{"compound": "RuFeIr₃", "system": "thin film exposing the (001) face, thickness: approx. 10 Å, indexing: ordered cell, substitution: Pt for outermost Ir", "method": "vdW-DF-C09", "work function [eV]": 5.3}
{"compound": "MgTaRuIr (110) surface", "space_group": "F-43m, No. 216", "system": "slab thickness = 15.4 Å", "method": "DFT (LDA)", "work function [eV]": 4.4}
{"compound": "Au₈Ag₃ (100) surface", "space_group": "C2/m, No. 12", "system": "slab thickness = 13.2 Å", "method": "DFT (r2SCAN)", "work function [eV]": 4.8}
{"compound": "HfTi2Ge2", "space_group": "P4/mbm", "system": "(100) surface, 10.4 Å film", "method": "optPBE-vdW", "work function [eV]": 4.1}
{"compound": "YAgCuIn (110) surface", "space_group": "F-43m, No. 216", "system": "slab thickness = 4.8 Å", "method": "hybrid DFT (HSE06)", "work function [eV]": 3.5}
{"compound": "BaAu₃Ge (100) surface", "space_group": "I4mm, No. 107", "system": "slab thickness = 9.5 Å", "method": "hybrid DFT (HSE06)", "work function [eV]": 3.6}
{"compound": "MgTiN₂ (10-10) surface", "space_group": "R-3m, No. 166", "system": "slab thickness = 5.2 Å", "method": "DFT-PBEsol", "work function [eV]": 3.8}
{"compound": "CrCuAl", "space_group": "P4/nmm", "system": "(101) surface, 8.3 Å film", "method": "WC", "work function [eV]": 4.1}
{"compound": "Ti₆CoS₂ (10-10) surface", "space_group": "P-62m, No. 189", "system": "slab thickness = 5.8 Å", "method": "DFT-PBEsol", "work function [eV]": 3.8}
{"compound": "ZrIrCoZn", "space_group": "F-43m", "system": "(110) surface, 6.5 Å film", "method": "hybrid DFT (HSE06)", "work function [eV]": 4.2}
{"compound": "PdNi₂P (001) surface", "space_group": "Cmcm, No. 63", "system": "slab thickness = 9.7 Å", "method": "HSE03", "work function [eV]": 4.3}
{"compound": "LaPdAuGe₂", "system": "thin film exposing the (100) face, thickness: approx. 9 Å, indexing: ordered cell", "method": "DFT (r2SCAN)", "work function [eV]": 4.2}
{"compound": "Ti₅Sb₃ (101) surface", "space_group": "I4/mcm, No. 140", "system": "slab thickness = 4.8 Å", "method": "MS-B86bl", "work function [eV]": 4.1}
{"compound": "VMoFe₂ (110) surface", "space_group": "P4/mmm, No. 123", "system": "slab thickness = 5.8 Å", "method": "DFT-PBEsol", "remark": "doubtful", "work function [eV]": 4.7}
{"compound": "LaRhSn2", "space_group": "Cmcm", "system": "(001) surface, 6.9 Å film", "method": "rev-vdW-DF2", "work function [eV]": 4.1}
{"compound": "NbCo3", "space_group": "R-3m", "system": "(0001) surface, 14.4 Å film", "method": "DFT (r2SCAN)", "remark": "doubtful", "work function [eV]": 4.9}